First-principles data

Formula, Space group, System, Functional, Remark, Result
Sc3GaN, Pm-3m, interstitial Cl, r2SCAN, -, binding energy of a single interstitial Cl atom -1.00 eV; V(host + one Cl atom) − V(host) 17.9 Å³; change in the cell's net magnetic moment due to a single chlorine interstitial 0.00 μ_B
Zr₄InN₂, "Cmcm, No. 63", chlorine at an interstitial site (Clᵢ), r2SCAN, with the framework broken, binding energy of a single interstitial Cl atom -1.99 eV